DFT results

SevenNet-0 (machine-learned potential) run on ZnCdS2 in P4/mmm finished: frequency of the highest optical mode at Γ in the computed cell = 253.3 1/cm
DFT (PBEsol) run on InYO2 in P63/mmc, on the lattice of InBiO2 finished: average DOS within approximately ±0.2 eV of the Fermi level = 0.186 states/eV per atom
DFT (PBEsol) run on trigonal As₂Na₂Th in P3̄m1, No. 164 (remark: doubtful) finished: hole conductivity effective mass (directional harmonic mean) = 0.914 m₀
DFT (PBEsol) run on Zr4Sn2CN in P-3m1 finished: volume = 17.2 Å³ per atom
r2SCAN meta-GGA run on trigonal Br₆LiRb₂Rh in P3̄m1, No. 164, +2% uniaxial strain along [11-20] finished: E_strain = 0.845 meV/atom, stress along the uniaxial loading direction (positive for tension) = 0.432 GPa
r2SCAN meta-GGA run on cubic CuPdSc₂ in Fm3̄m, No. 225, on the lattice of Sc2PtPd finished: avg. NN distance r_NN = 2.846 angstrom, mean bond length between the Cu site and its 8 nearest neighbours = 2.846 angstrom
r2SCAN meta-GGA run on Ca2Mg2Au4AlGa in C222, -4.5% biaxial strain in the (010) plane, other dimensions held finished: E_strain = 43.28 meV/atom, average of the two in-plane principal stresses (tension taken as positive) = -8.190 GPa
evGW0@r²SCAN run on triclinic ordered PbHg₂Se₁.₅S₁.₅ in P1, No. 1 finished: theoretical band-gap energy = 2.02 eV